{"formula": "amorphous HfO2 with 6.7 OH per nm²", "case": "O atom (bonded to Mo; accepting an H bond from O) of intact adsorbed MoO2Cl2, coverage 0.84 per nm²", "xc": "r2SCAN on r2SCAN+rVV10 geometries", "remark": "one small patch, and a learned potential made the glass", "ground-state QTAIM charge of O [e]": -0.80}
{"formula": "α-quartz SiO2", "case": "nearest-neighbor O_i–As_Si pair, charge +1, atom: O with 1 O at 1.48 Å and 1 As at 1.73 Å, part of the defect", "xc": "DFT (r2SCAN)", "O Bader charge q (ground state) [e]": -0.56, "shift in the QTAIM atomic charge of O from its value in the defect-free crystal [e]": 1.06}
{"formula": "alpha-Al2O3", "sg": "R-3c", "case": "C on Al's site next to a vacancy of O, charge +3, atom: O with 1 C at 1.29 Å and 2 Al at 2.00 to 2.01 Å, 1.3 Å from the defect", "xc": "DFT (r2SCAN)", "O Bader charge q (ground state) [e]": -1.36, "shift in the QTAIM atomic charge of O from its value in the defect-free crystal [e]": 0.31}
{"formula": "InGaZnO4", "sg": "P2/m", "case": "Li on Zn's site next to interstitial H, Ga and Zn ordered in rows, charge 0", "xc": "DFT (r2SCAN)", "net Bader charge of one oxygen atom located 3.6 Å from the centre of the defect [e]": -1.30, "net Bader charge of one zinc atom located 3.7 Å from the centre of the defect [e]": 1.32, "net Bader charge of one oxygen atom located 3.8 Å from the centre of the defect [e]": -1.30, "net Bader charge of one gallium atom located 3.8 Å from the centre of the defect [e]": 1.92, "net Bader charge of one oxygen atom located 5.0 Å from the centre of the defect [e]": -1.31}
{"formula": "HfZrO4", "sg": "Pc", "case": "Mg on Hf's site next to a vacancy of O, polar orthorhombic phase, Hf and Zr in alternate (001) planes, charge -2, on the O site with 2 Hf at 2.13 to 2.25 Å and 2 Zr at 2.13 to 2.26 Å", "xc": "DFT (r2SCAN)", "remark": "the vacancy's electrons may be shared out unevenly", "net Bader charge of one oxygen atom located 3.1 Å from the centre of the defect [e]": -1.33, "net Bader charge of one oxygen atom located 3.2 Å from the centre of the defect [e]": -1.34, "net Bader charge of one oxygen atom located 3.3 Å from the centre of the defect [e]": -1.36, "net Bader charge of one oxygen atom located 3.5 Å from the centre of the defect [e]": -1.32, "net Bader charge of one oxygen atom located 3.7 Å from the centre of the defect [e]": -1.35, "net Bader charge of one oxygen atom located 4.3 Å from the centre of the defect [e]": -1.33}